Calculated properties

formula; symmetry; system; functional; remark; ε(+1/0) − E_VBM in the bulk [eV]
Si; Fd-3m; interstitial Fe at the perfect screw dislocation, Burgers vector 1/2⟨110⟩, line along ⟨110⟩, core structure: glide set, reconstructed with a double period, one defect per 15.4 Å of line; r2SCAN; not checked against measurements; 0.15